Simulation summary

1. ScMgRuH6 (F-43m): r2SCAN density of H s states at the Fermi level 0.039 per eV per atom of any kind
2. ScMg2H7 (I4/mmm): r2SCAN density of H s states at the Fermi level 0.004 per eV per atom of any kind
3. LiMgNiH6 (F-43m): r2SCAN density of H s states at the Fermi level 0.106 per eV per atom of any kind
4. Li3NiH6 (R-3m): r2SCAN density of H s states at the Fermi level 0.080 per eV per atom of any kind
5. SrLaH6 (R-3m): r2SCAN density of H s states at the Fermi level 0.081 per eV per atom of any kind
6. Li3Pt2H12 (P-4m2): r2SCAN density of H s states at the Fermi level 0.081 per eV per atom of any kind